Simulation summary

Task: estimate the r2SCAN on r2SCAN+rVV10 geometries result for a C atom (in C6H6N; bonded to H and 2 C, and to Cu of the surface) of the adsorbed product of the step aniline → NHPh* + H* (aniline dissociates at a bond to H) on clean Cu(111) (adsorbed at an areal density of 1.14/nm²) (remark: the product may have lower forms).
Answer: ground-state Bader charge of C -0.06 e, final-state Bader charge of C, including the core-hole charge -1.28 e and gain in QTAIM electron population of the adsorbate due to the core hole (exaggerates the charge transfer) 0.61

Q: What does r2SCAN+rVV10 give for a free-standing (112)-oriented anatase TiO2 film (I41/amd, 6 cation layers thick) (1 O replaced by NH on each surface per 29 Å² cell) (remark: not checked against measurements)?
A: The surface excess stress parallel to the cell edge of length 5.34 Å (positive values indicate tension) is -1.40 N/m, the τ⊥ (surface stress normal to the 5.34 Å cell edge, tension positive) is -0.82 N/m and the magnitude of the surface shear stress along the 5.34 Å cell edge is 0.00 N/m.

Task: estimate the HSE06 on r2SCAN+rVV10 geometries result for tetragonal (P42/nmc) Hf0.5Zr0.5O2 with Al on 6.25% of the cation sites, Sc on 6.25% of the cation sites and compensating vacancies on 3.12% of the O sites (stress-free, one quasi-random Hf14Zr14Al2Sc2O62 cell) (remark: not checked against measurements; the tetragonal cell is distorted, and is tetragonal only on average).
Answer: computed band gap Eg (counting any defect levels) 5.65 eV

Q: What does B2GP-PLYP-D3(BJ)//ωB97X-D3(BJ) give for the polar dissociation of an isolated CClI molecule to CCl⁺ and I⁻ by electron impact (remark: not checked against measurements)?
A: The thermodynamic threshold energy at 0 K is 7.86 eV.

Q: What does r2SCAN meta-GGA give for a Ga atom (bonded to 4 O; 3.94 Å from the defect) at interstitial H (charge -1; as H on metal; nearest metals Zn at 1.7 Å, Ga at 1.9 Å, In at 3.0 Å, In at 3.3 Å and Zn at 3.4 Å) in amorphous InGaZnO4 (remark: such values missed their lab check; a learned potential made the glass; usually not the lowest form at this charge; the sign means little, as η is near 1)?
A: The C_Q (e²qQ/h) of ⁷¹Ga is -14.3 MHz and the EFG tensor asymmetry is 1.

Task: estimate the r2SCAN+rVV10 result for Sb_5 on Si(111) terminated with 1 ML CH3, counted as one CH3 per top Si atom (no reaction with the surface) (remark: this method missed its lab check).
Answer: energy of the heaped or upright form less the flat-lying form -0.82 eV

Task: estimate the r2SCAN+rVV10 result for Te substituting for Hf at the 180° domain wall on (010) in ferroelectric orthorhombic (Pca2_1) Hf0.5Zr0.5O2 (Pbca-like wall with tetragonal mode reversed and polar layers in registry, layered cation order along c, q = 0, defect at (0, 0, 0) in the nonpolar parent cell, one defect per 53 Å² of wall).
Answer: smallest Te bond length, most stable domain-wall configuration 1.97 Å, Bader charge on Te at the lowest-energy domain-wall site 2.49 e, d_min(Te) in the preferred domain 1.97 Å and Bader charge on Te in the energetically favored domain 2.49 e

Task: estimate the rev-vdW-DF2//r2SCAN+rVV10 result for an inhibitor layer of iodoethane (bound by EtI → C2H4* + I* + ½ H2) on bare Ru(0001) (1.57 nm² cell) (remark: r2SCAN+rVV10 missed its lab check on layers' densities and losses; the first product reacted further).
Answer: reaction energy per additional molecule on increasing the coverage from 0 to 0.6 nm⁻² -2.88 eV, reaction energy per additional molecule on increasing the coverage from 0.6 to 1.3 nm⁻² -2.73 eV, reaction energy per additional molecule on increasing the coverage from 1.3 to 1.9 nm⁻² -2.65 eV, reaction energy per additional molecule on increasing the coverage from 1.9 to 2.5 nm⁻² -2.67 eV and reaction energy per additional molecule on increasing the coverage from 2.5 to 3.2 nm⁻² -0.56 eV

Task: estimate the r2SCAN ΔSCF result for a substitutional vanadium impurity at the Zn site in wurtzite ZnO (charge +3, atom: O with 1 V at 1.74 Å and 3 Zn at 2.19 Å, 1.7 Å from the defect) (remark: such values missed their lab check; less sure, as charge may have moved towards the hole).
Answer: O 1s core-electron binding energy shift (ΔCEBE) relative to the pristine lattice 2.43 eV and final-state contribution to the O 1s core-level shift relative to the perfect crystal -0.42 eV

Q: What does r2SCAN meta-GGA give for interstitial H in a stack of monoclinic HfO2(010) between W(110) electrodes with 5.6 more O per nm² (interface #1, 1.3 Å from the electrode's outermost atomic layer, 9.4×10¹³/cm²) (remark: one site in one model; not checked against measurements)?
A: The defect formation energy at the electrode Fermi level, referenced to H2 molecules is -0.55 eV.

Task: estimate the r2SCAN+rVV10//rev-vdW-DF2 result for solid Zn(C9H16NO2)2 (C9H16NO2 has SMILES CCOC([O-])=CC(C)=NC(C)C) (molecular crystal, space group P21/c, 4 formula units per primitive cell) (remark: the same calculation in rev-vdW-DF2 missed its lab check on differences between like compounds).
Answer: E_sub (no ZPE or thermal corrections) 147.0 kJ mol⁻¹ and sublimation enthalpy at 298 K from the static energy with a −2RT correction 142.0 kJ mol⁻¹

Q: What does ωB97M-V//ωB97X-D3(BJ) give for the reaction BiCl3⁺(g) → BiCl2⁺(g) + Cl(g) (remark: not checked against measurements)?
A: The dissociation energy at 0 K is 0.92 eV.

Q: What does transition-state theory on r2SCAN+rVV10 give for the reaction O-H* + (O)2Hf(C5H5)(NMe2)* → (O)3Hf(C5H5)* + HNMe2 (later ligand exchange; following O-H* + HfCp(NMe2)3 → O-Hf(C5H5)(NMe2)2* + HNMe2 and then O-H* + O-Hf(C5H5)(NMe2)2* → (O)2Hf(C5H5)(NMe2)* + HNMe2; the grafted Hf is bonded to two O of the surface) on OH-covered a-SiO2 with 4.1 OH nm⁻² (cell cross-section 1.45 nm² parallel to the surface) (remark: this method missed its lab check on barriers; a lower path may exist; may be largely strain; one patch of a glass that a learned potential made)?
A: The log10(k/s⁻¹) at 100 °C is -19.4, the log10(k/s⁻¹) at 200 °C is -12.9, the log10(k/s⁻¹) at 300 °C is -8.7 and the log10(k/s⁻¹) at 400 °C is -5.7.

Q: What does HSE06 hybrid DFT give for an interstitial H atom close to the interface of HfO2/SiO2 with Si0.5Ge0.5(001) pseudomorphically strained to Si (0.3 Å into the Si0.5Ge0.5 from interface 1, the upper (001) face of Si0.5Ge0.5 against SiO2, bonded to 1 Ge + 1 Si at charge +1, bonded to 1 Si at charge -1) (remark: one site in one model; shallow levels aren't counted)?
A: The stable charge state q at EF = EV (Si0.5Ge0.5) is 1 e and the most stable defect charge when the Fermi energy is at the bottom of the Si0.5Ge0.5 conduction band is -1 e.

Task: estimate the PBEsol (partly with r2SCAN force constants) + T-matrix and Boltzmann transport result for Ge on P's site in zinc-blende InP [F-43m] (charge -1, no free-carrier scattering) (remark: the same calculation in r2SCAN missed its lab check on dopants that give free carriers; the defect's scattering is probably a little low).
Answer: critical defect concentration for a 10% drop in κL at 300 K 7.4e+18 cm⁻³ and critical defect concentration for a 50% drop in κL at 300 K 1.6e+20 cm⁻³

Q: What does r2SCAN+rVV10 give for diamond(100) slab with O surface coverage of 15.8 atoms per square nanometre, built from the bare (2×1) surface with symmetric dimers (simulation cell with a 1.01 nm² cross-section parallel to the surface) (remark: a rebuilt layer, which a real surface needn't reach; r2SCAN+rVV10's magnetism here may be an artefact)?
A: The q_O from Bader charge analysis, averaged over added O with 1 C in the first coordination shell is -1.08 e and the d_O-C (avg.), added O bound to 1 C is 1.185 Å.